Relaxed structures from a DFT study of interstitial Li at the P core of the 90° Shockley partial in InP (F-43m)

They can include metastable forms and reference structures, such as a clean host or a free molecule. Learned potentials proposed many of the starting structures, and made any amorphous part.

The defect in the dipole's cell (In288LiP288, charge +1), relaxed in r2SCAN:
577
Lattice="20.4103 -20.5032 0.021 22.9027 20.5032 -0.0398 0 0 16.707" pbc="T T T"
P 11.418 -10.662 0.02
P 21.131 -7.267 0.003
P 28.3 -7.267 0.003
In 8.952 -6.36 0.015
In 23.538 -6.41 0.002
In 30.7 -6.442 0.025
P 30.784 -3.867 0.021
P 37.696 -3.933 0
P 8.852 -3.808 0.013
P 23.678 -3.846 -0.001
In 3.965 -2.976 0.004
In 18.926 -2.987 -0.003
In 26.082 -2.99 0
P 19.361 -0.453 -0.009
In 1.109 0.426 0
In 8.184 0.408 0.033
P 36.865 2.93 -0.014
P 22.069 2.989 -0.01
In 17.375 3.9 -0.005
In 24.478 3.871 -0.009
P 17.441 6.444 0.005
P 24.597 6.422 -0.007
P 31.882 6.382 0.042
In 19.83 7.282 -0.004
In 27.01 7.275 0.002
In 34.316 7.263 -0.006
P 12.647 9.79 -0.014
P 19.842 9.832 0.003
P 27.054 9.831 -0.007
In 15.041 10.622 0.032
In 22.236 10.694 -0.01
In 29.471 10.695 0.008
P 22.184 13.251 -0.016
P 29.441 13.253 -0.016
In 17.394 14.02 -0.003
In 24.588 14.106 -0.022
In 19.643 17.489 -0.032
P 3.532 -0.44 0.064
P 15.007 13.173 0.088
In 14.542 0.594 0.195
In 31.896 3.824 0.164
In 33.188 -3.093 0.29
P 33.936 -0.619 0.908
In 12.052 0.597 1.463
P 36.008 -0.631 1.746
P 12.753 -3.716 1.927
In 12.674 -6.293 2.029
P 30.059 -0.524 2.041
In 25.358 0.444 2.016
In 40.853 0.447 2.039
P 11.425 3.04 2.013
In 6.754 3.895 2.03
In 13.786 3.941 2.047
In 9.063 7.278 2.029
In 23.227 17.51 2.048
P 22.842 20.056 2.045
P 17.618 -17.508 2.083
In 20.033 -16.649 2.09
P 19.91 -14.096 2.09
P 27.08 -14.061 2.066
In 15.036 -13.26 2.097
In 22.318 -13.244 2.09
P 15.036 -10.684 2.092
P 22.282 -10.687 2.087
P 29.447 -10.682 2.077
In 31.857 -9.906 2.089
In 10.217 -9.755 2.115
In 17.465 -9.823 2.094
In 24.682 -9.828 2.089
P 31.844 -7.364 2.095
P 17.515 -7.257 2.099
P 24.715 -7.271 2.088
P 10.232 -7.172 2.101
In 19.941 -6.407 2.093
In 27.115 -6.436 2.089
P 27.22 -3.874 2.084
P 5.223 -3.813 2.104
P 20.092 -3.846 2.098
In 29.616 -3.069 2.109
In 36.519 -3.146 2.103
In 22.513 -2.973 2.086
In 7.646 -2.911 2.139
In 15.279 -2.926 2.058
P 15.904 -0.44 2.116
P 22.93 -0.43 2.063
In 4.783 0.431 2.129
In 18.275 0.426 2.107
P 4.39 2.977 2.068
P 18.507 2.982 2.083
P 25.71 2.989 2.058
In 35.561 3.732 2.082
In 28.155 3.829 2.089
In 20.896 3.855 2.085
P 35.51 6.323 2.068
P 21.004 6.411 2.086
P 28.247 6.39 2.074
P 13.84 6.476 2.081
In 16.244 7.261 2.093
In 23.4 7.283 2.086
In 30.675 7.256 2.141
P 16.245 9.808 2.115
P 23.437 9.84 2.082
P 30.706 9.83 2.095
In 18.635 10.659 2.094
In 25.845 10.701 2.082
P 18.587 13.212 2.095
P 25.813 13.26 2.071
In 20.973 14.083 2.076
In 28.228 14.132 2.076
P 20.839 16.639 2.057
In 34.226 -6.547 2.223
P 7.236 -0.374 2.252
P 33.048 2.884 2.267
P 34.169 -4.005 2.409
In 32.36 0.417 2.658
P 12.319 -0.416 3.854
In 37.095 0.427 3.993
In 11.645 -2.881 4.087
P 26.442 -0.445 4.136
P 39.568 -0.44 4.055
In 1.136 0.433 4.149
In 28.824 0.419 4.059
P 14.923 2.974 4.12
P 36.855 2.97 4.147
P 7.874 3.105 4.141
In 39.297 3.842 4.128
In 10.265 3.938 4.111
P 10.255 6.481 4.119
P 24.439 16.647 4.141
In 19.642 17.523 4.133
P 21.225 -17.52 4.177
In 23.627 -16.662 4.181
P 16.278 -14.103 4.178
P 23.504 -14.108 4.178
In 25.9 -13.255 4.172
In 18.7 -13.246 4.178
P 11.422 -10.674 4.193
P 18.676 -10.687 4.177
P 25.851 -10.702 4.175
In 28.248 -9.88 4.171
In 13.837 -9.761 4.171
In 21.09 -9.833 4.176
P 21.137 -7.274 4.175
P 28.247 -7.336 4.178
P 13.86 -7.18 4.15
In 30.66 -6.608 4.192
In 16.311 -6.363 4.183
In 23.541 -6.409 4.174
In 9.031 -6.23 4.192
P 30.645 -4.081 4.178
P 23.681 -3.85 4.17
P 37.706 -3.907 4.204
P 16.429 -3.8 4.19
P 9.066 -3.627 4.197
In 3.939 -2.988 4.182
In 18.894 -2.965 4.18
In 26.083 -2.994 4.169
P 3.538 -0.446 4.173
P 19.357 -0.434 4.237
In 14.715 0.402 4.193
In 21.781 0.437 4.184
P 29.364 2.939 4.182
P 22.09 2.987 4.165
In 17.311 3.83 4.164
In 24.504 3.859 4.157
P 17.408 6.389 4.18
P 24.617 6.419 4.163
P 31.882 6.357 4.243
In 19.801 7.249 4.173
In 34.314 7.246 4.163
In 12.652 7.286 4.169
In 27.033 7.281 4.165
P 12.64 9.827 4.175
P 19.828 9.804 4.177
P 27.083 9.848 4.162
In 15.049 10.61 4.212
In 22.222 10.677 4.171
In 29.501 10.742 4.175
P 22.176 13.233 4.163
P 29.509 13.319 4.157
In 17.395 14.039 4.188
In 24.577 14.093 4.157
In 31.853 3.782 4.34
P 15.027 13.151 4.265
In 8.359 0.588 4.38
In 32.93 -3.132 4.488
P 32.255 -0.64 5.129
In 10.844 0.59 5.652
P 30.179 -0.639 5.957
P 36.126 -0.504 6.134
In 40.824 0.432 6.145
In 29.581 -3.135 6.245
P 11.43 3.039 6.175
In 13.82 3.857 6.223
In 28.127 3.858 6.242
P 13.833 6.415 6.24
In 9.064 7.272 6.221
P 25.805 13.24 6.242
In 20.973 14.092 6.248
In 28.216 14.111 6.238
P 20.836 16.651 6.224
In 23.225 17.522 6.225
P 22.851 20.071 6.192
P 17.603 -17.519 6.258
In 20.023 -16.661 6.265
P 19.902 -14.104 6.268
P 27.08 -14.067 6.274
In 22.312 -13.252 6.267
In 15.078 -13.216 6.266
P 15.054 -10.652 6.254
P 22.276 -10.694 6.267
P 29.448 -10.683 6.262
In 31.852 -9.886 6.291
In 10.219 -9.757 6.279
In 17.482 -9.812 6.263
In 24.674 -9.834 6.26
P 17.529 -7.253 6.256
P 24.704 -7.279 6.264
P 31.845 -7.343 6.304
P 10.232 -7.174 6.277
In 27.105 -6.458 6.267
In 19.952 -6.404 6.262
In 12.673 -6.294 6.262
P 27.189 -3.901 6.265
P 5.202 -3.842 6.261
P 20.103 -3.849 6.256
P 12.741 -3.712 6.269
In 36.51 -3.054 6.275
In 22.523 -2.979 6.26
In 7.614 -2.918 6.263
In 15.247 -2.91 6.301
P 6.991 -0.432 6.314
P 22.952 -0.44 6.264
In 4.623 0.425 6.296
In 18.116 0.433 6.31
In 25.353 0.458 6.251
P 4.379 2.982 6.256
P 18.487 2.978 6.256
P 25.693 3.002 6.254
In 20.891 3.84 6.25
In 6.754 3.885 6.256
In 35.645 3.851 6.273
P 21.001 6.4 6.258
P 28.236 6.415 6.261
P 35.56 6.409 6.25
In 16.228 7.243 6.27
In 23.402 7.267 6.251
In 30.663 7.278 6.303
P 16.241 9.793 6.297
P 23.435 9.826 6.255
P 30.702 9.847 6.268
In 18.633 10.645 6.265
In 25.845 10.681 6.251
P 18.594 13.197 6.266
In 34.236 -6.536 6.368
P 15.658 -0.374 6.417
P 33.225 2.94 6.425
P 34.193 -3.989 6.484
In 33.851 0.464 6.817
P 10.573 -0.433 8.028
In 29.124 0.433 8.186
In 37.367 0.401 8.165
In 25.893 -13.205 8.347
In 13.847 -9.793 8.35
In 28.275 -9.826 8.347
P 13.895 -7.225 8.327
In 16.336 -6.392 8.349
P 16.484 -3.84 8.345
In 26.096 -2.966 8.344
In 11.271 -2.899 8.259
P 19.363 -0.452 8.345
P 39.749 -0.456 8.277
P 26.644 -0.436 8.261
In 21.763 0.441 8.33
P 36.885 2.936 8.335
P 7.931 2.982 8.322
P 22.077 2.989 8.345
P 29.401 2.973 8.307
P 15.002 3.107 8.335
In 10.291 3.893 8.275
In 17.376 3.901 8.348
In 24.49 3.867 8.34
In 39.301 3.856 8.319
P 10.253 6.441 8.302
P 24.601 6.42 8.348
In 12.654 7.246 8.328
In 19.831 7.282 8.348
In 34.313 7.264 8.339
P 12.646 9.79 8.344
P 27.056 9.825 8.347
In 22.236 10.694 8.342
P 22.185 13.25 8.337
P 29.44 13.255 8.336
In 17.393 14.021 8.349
In 24.589 14.105 8.33
P 24.456 16.66 8.313
In 19.643 17.491 8.32
P 21.216 -17.522 8.356
In 23.615 -16.659 8.361
P 16.283 -14.09 8.357
P 23.509 -14.1 8.357
In 18.705 -13.236 8.358
P 11.419 -10.66 8.372
P 18.675 -10.676 8.356
P 25.87 -10.654 8.35
In 21.091 -9.824 8.355
P 21.136 -7.263 8.356
P 28.301 -7.269 8.357
In 8.952 -6.359 8.367
In 23.544 -6.403 8.354
In 30.701 -6.441 8.379
P 30.783 -3.871 8.366
P 37.696 -3.933 8.351
P 8.852 -3.807 8.367
P 23.692 -3.84 8.35
In 3.965 -2.976 8.358
In 18.927 -2.985 8.351
P 3.532 -0.44 8.418
In 1.109 0.427 8.354
In 8.183 0.408 8.387
In 31.872 3.793 8.447
P 17.441 6.444 8.358
P 31.888 6.368 8.385
In 27.018 7.266 8.351
P 19.842 9.832 8.356
In 15.041 10.62 8.385
In 29.47 10.697 8.354
P 15.007 13.171 8.44
In 14.542 0.595 8.549
In 33.185 -3.094 8.637
P 33.939 -0.62 9.248
In 12.052 0.597 9.817
P 36.009 -0.632 10.091
P 12.754 -3.714 10.281
P 30.063 -0.505 10.348
In 25.38 0.442 10.337
P 17.621 -17.508 10.44
In 20.036 -16.648 10.447
P 19.911 -14.095 10.445
P 27.081 -14.06 10.42
In 15.041 -13.258 10.446
In 22.319 -13.242 10.444
P 15.039 -10.681 10.444
P 22.284 -10.685 10.441
P 29.446 -10.68 10.432
In 31.856 -9.901 10.445
In 17.467 -9.821 10.446
In 24.683 -9.825 10.442
P 24.718 -7.268 10.441
In 19.943 -6.405 10.446
In 27.117 -6.429 10.439
In 12.675 -6.291 10.381
P 27.224 -3.866 10.431
In 22.519 -2.97 10.433
In 29.619 -3.05 10.445
In 15.279 -2.925 10.411
P 22.945 -0.428 10.412
In 40.852 0.447 10.389
P 4.39 2.977 10.423
P 11.424 3.041 10.366
P 18.507 2.983 10.435
P 25.715 2.989 10.421
In 35.569 3.736 10.416
In 28.16 3.827 10.406
In 6.754 3.896 10.384
In 13.786 3.942 10.4
In 20.896 3.855 10.434
P 35.514 6.327 10.414
P 21.005 6.411 10.439
P 28.249 6.39 10.439
P 13.84 6.476 10.435
In 9.063 7.279 10.383
In 16.244 7.261 10.447
In 23.401 7.284 10.435
P 23.437 9.841 10.434
P 30.706 9.839 10.443
In 18.635 10.659 10.446
In 25.846 10.701 10.432
P 18.587 13.212 10.447
P 25.813 13.26 10.423
In 20.973 14.084 10.428
In 28.228 14.133 10.428
P 20.839 16.64 10.409
In 23.227 17.51 10.401
P 22.842 20.056 10.398
In 10.219 -9.75 10.463
P 31.842 -7.358 10.453
P 17.517 -7.255 10.452
P 10.233 -7.169 10.454
P 5.223 -3.813 10.458
P 20.097 -3.844 10.451
In 36.521 -3.146 10.453
In 7.647 -2.91 10.493
P 15.904 -0.439 10.469
In 4.783 0.432 10.483
In 18.276 0.426 10.46
In 30.672 7.268 10.461
P 16.245 9.808 10.469
In 34.227 -6.551 10.574
P 7.236 -0.374 10.605
P 33.056 2.879 10.572
P 34.172 -4.008 10.754
In 32.363 0.414 10.989
P 12.319 -0.416 12.208
In 37.095 0.423 12.333
In 11.645 -2.88 12.441
P 39.568 -0.44 12.406
In 28.814 0.397 12.357
P 21.226 -17.52 12.533
In 23.628 -16.661 12.536
P 16.274 -14.105 12.531
P 23.505 -14.107 12.532
In 25.901 -13.253 12.526
In 18.699 -13.247 12.531
P 11.427 -10.662 12.545
P 18.675 -10.688 12.53
P 25.853 -10.699 12.528
In 28.25 -9.875 12.524
In 13.843 -9.756 12.523
In 21.09 -9.834 12.53
P 21.137 -7.274 12.529
P 28.247 -7.328 12.53
P 13.863 -7.176 12.503
In 30.658 -6.591 12.547
In 16.313 -6.361 12.536
In 23.541 -6.408 12.526
In 9.032 -6.23 12.546
P 30.638 -4.056 12.531
P 16.431 -3.799 12.543
P 23.681 -3.85 12.521
In 3.939 -2.988 12.536
In 18.896 -2.965 12.531
In 26.083 -2.996 12.514
P 3.537 -0.446 12.527
P 26.434 -0.443 12.483
In 1.135 0.433 12.502
In 14.715 0.402 12.547
In 21.784 0.436 12.528
P 14.923 2.974 12.473
P 22.085 2.987 12.518
P 36.845 2.966 12.494
P 7.874 3.106 12.494
In 17.31 3.831 12.516
In 39.293 3.84 12.483
In 10.265 3.939 12.465
In 24.494 3.864 12.502
P 17.408 6.39 12.534
P 24.615 6.422 12.517
P 10.255 6.482 12.473
In 19.8 7.249 12.526
In 12.652 7.287 12.523
In 27.028 7.29 12.514
In 34.335 7.264 12.507
P 12.64 9.828 12.529
P 19.828 9.805 12.53
P 27.081 9.854 12.516
In 22.222 10.678 12.523
In 29.501 10.743 12.526
P 22.176 13.234 12.516
P 29.51 13.32 12.511
In 17.396 14.038 12.541
In 24.577 14.094 12.509
P 24.438 16.648 12.494
In 19.642 17.522 12.485
P 37.706 -3.907 12.555
P 9.066 -3.626 12.551
P 19.359 -0.433 12.588
P 29.386 2.946 12.551
In 31.901 3.877 12.59
P 31.887 6.417 12.585
In 15.05 10.61 12.566
P 15.027 13.152 12.619
In 8.36 0.588 12.734
In 32.938 -3.145 12.83
P 32.269 -0.637 13.472
In 10.845 0.59 14.006
P 30.187 -0.617 14.305
P 36.146 -0.505 14.486
In 40.822 0.431 14.498
P 11.431 3.039 14.529
P 22.849 20.072 14.545
P 17.598 -17.52 14.613
In 20.02 -16.662 14.619
P 19.9 -14.105 14.622
P 27.081 -14.066 14.627
In 22.311 -13.253 14.621
In 15.071 -13.226 14.62
P 15.049 -10.66 14.608
P 22.275 -10.693 14.621
P 29.448 -10.68 14.615
In 31.852 -9.881 14.643
In 10.22 -9.756 14.634
In 17.478 -9.817 14.616
In 24.675 -9.833 14.613
P 17.527 -7.257 14.609
P 24.704 -7.276 14.618
P 10.232 -7.174 14.631
In 27.106 -6.456 14.621
In 19.95 -6.407 14.615
In 12.673 -6.294 14.616
P 20.1 -3.851 14.609
P 27.184 -3.894 14.62
P 5.202 -3.842 14.615
P 12.742 -3.712 14.622
In 29.579 -3.142 14.613
In 36.513 -3.06 14.629
In 22.52 -2.982 14.611
In 7.614 -2.918 14.617
P 22.945 -0.441 14.615
In 4.623 0.425 14.649
In 25.339 0.463 14.59
Li 30.725 1.909 14.563
P 4.38 2.982 14.61
P 18.484 2.977 14.609
P 25.676 3.004 14.606
In 20.886 3.841 14.602
In 35.643 3.838 14.62
In 6.755 3.886 14.61
In 13.82 3.857 14.576
In 28.089 3.882 14.592
P 13.834 6.414 14.592
P 20.999 6.401 14.612
P 28.231 6.427 14.616
P 35.546 6.396 14.604
In 16.228 7.243 14.624
In 9.065 7.274 14.574
In 23.398 7.27 14.604
P 23.434 9.828 14.608
P 30.701 9.85 14.623
In 18.634 10.645 14.619
In 25.843 10.686 14.605
P 18.594 13.198 14.62
P 25.804 13.243 14.595
In 20.973 14.092 14.601
In 28.217 14.11 14.593
P 20.835 16.651 14.578
In 23.224 17.522 14.579
P 31.845 -7.337 14.655
In 34.237 -6.535 14.722
In 15.247 -2.91 14.654
P 6.991 -0.432 14.667
In 18.117 0.432 14.662
In 30.658 7.284 14.665
P 16.242 9.793 14.651
P 34.192 -3.985 14.839
P 15.658 -0.374 14.77
P 33.169 2.929 14.78
In 33.878 0.438 15.181
P 10.573 -0.434 16.382
In 37.371 0.397 16.529
In 11.271 -2.9 16.613
P 39.752 -0.456 16.633
P 26.583 -0.449 16.623
P 29.403 2.949 16.642
In 10.292 3.893 16.628
P 21.215 -17.523 16.708
In 23.615 -16.659 16.714
P 16.276 -14.093 16.713
P 23.509 -14.1 16.709
In 18.701 -13.239 16.712
In 25.893 -13.205 16.7
P 18.671 -10.679 16.71
P 25.87 -10.654 16.703
In 13.847 -9.795 16.704
In 21.087 -9.828 16.709
In 28.275 -9.826 16.7
P 13.894 -7.228 16.68
In 16.335 -6.394 16.703
P 16.483 -3.841 16.699
In 21.759 0.441 16.684
In 29.023 0.392 16.655
P 7.932 2.982 16.676
P 15.001 3.107 16.688
In 39.289 3.853 16.671
P 10.253 6.441 16.655
In 12.654 7.246 16.68
P 24.456 16.661 16.667
